DFT results

1. Zr2BTe (space group No. 194): r2SCAN volume 19.4 Å³/atom
2. NaLuTi2O6 (space group No. 31): r2SCAN net magnetic moment 0.00 μB/atom